Calculated properties

CrMoCN (P-3m1) was studied in r²SCAN, where its calculated band gap equals 0.0 eV.

The (11-20) surface of Zr2N2S (P-3m1) (7.2 Å film) was studied in TPSS, where its ionization energy equals 4.2 eV.

Within HSE06, a (100)-oriented surface of Na<sub>2</sub>BaSiSe<sub>4</sub> (I-42m) (slab thickness = 7.4 Å) is found to have an ionization energy of 6.4 eV.

The neutral point defect V<sub>Fe</sub> (next to 8 Fe, 2 Ni and 2 Pt) in Fe<sub>9</sub>PtPdNi (Pm) (supercell size: 24 atoms, reference: pure elements) was studied in r²SCAN (remark: doubtful: it includes the strain energy of another functional's geometry), where its defect formation energy equals 1.2 eV.

A (010)-oriented slab of CaPb<sub>2</sub>Te<sub>3</sub> (thickness ≈ 10 Å, Zn substituted for the outermost Ca) was studied in HISS, where its calculated smallest direct gap equals 0.896 eV.

The neutral point defect Se<sub>Pd</sub> in a sheet of Pd<sub>2</sub>Se<sub>3</sub> (20-atom simulation cell) was studied in HSE06, where its electron affinity equals 4.3 eV.

A 2D slab of HfNb<sub>2</sub>Te<sub>6</sub> (C2/m) (2 layers thick) was studied in r2SCAN+rVV10, where its density of states within about 0.2 eV of the Fermi level equals 0.606 states/eV per atom.

Within PBEsol, the neutral point defect V<sub>Y</sub> in Y<sub>3</sub>ZnGa<sub>3</sub>Ge<sub>2</sub> (P31m) (27-atom simulation cell) is found to have a density of states within about 0.4 eV of the Fermi level of 0.377 states/eV per atom.

The (010) surface of K4ThO4 (C2/m) (3.7 Å film) was studied in HSE06, where its mean distance to the nearest neighbour equals 2.339 Å, its distance between the film's outermost nuclei equals 2.064 Å and its shortest distance between two atoms equals 2.124 Å.

Within PBEsol, the point defect Cu<sub>Mg</sub> in BaMg<sub>2</sub>FeH<sub>8</sub> (P-3m1) (on 1 of 6 sublattice sites) is found to have a net spin moment of the cell of 1 μB and a largest spin moment on one atom of 0.193 μB.

Within r²SCAN, MgAg<sub>4</sub>Al<sub>2</sub> (R-3m) is found to have a density of states within about 0.2 eV of the Fermi level of 0.262 states/eV per atom.

Mo2WMn6Si3 (C2/m) was studied in r²SCAN, where its density of states within about 0.4 eV of the Fermi level equals 0.482 states/eV per atom, its shear modulus (Hill average) equals 149.3 GPa, its Young's modulus (Hill average) equals 380.6 GPa, its energy of mixing from WMn2Si and MoMn2Si in the P4/mmm structure equals 0.403 meV/atom, its Poisson's ratio (Hill average) equals 0.275 and its longitudinal speed of sound in a polycrystal equals 7.230 km/s.

Within SevenNet-0 (machine-learned potential), the point defect Pd<sub>Pt</sub> (site 3 of 3) in RhPt<sub>5</sub> (P4/mmm) (on 1 of 45 sublattice sites) is found to have a substitution energy of 0.0 eV.

Within WC, the neutral point defect V<sub>Ge</sub> in HfCoGe (P4/nmm) (24-atom simulation cell) is found to have a density of states within about 0.4 eV of the Fermi level of 0.714 states/eV per atom.

A (110)-oriented surface of Ta<sub>2</sub>Ni<sub>3</sub> (P4/nmm) (slab thickness = 4.4 Å) was studied in r2SCAN+rVV10, where its work function equals 4.7 eV.

Within HSE06, a (110)-oriented surface of MnGaSi (I4/mmm) (slab thickness = 8.3 Å) (remark: doubtful: it includes the strain energy of another functional's geometry) is found to have a surface energy of 0.5 J/m2.